{"formula": "antifluorite Na₂Se", "sg": "Fm-3m, no. 225", "case": "-2% uniaxial strain along [001]", "xc": "PBE", "calculated minimum direct band gap [eV]": 2.019}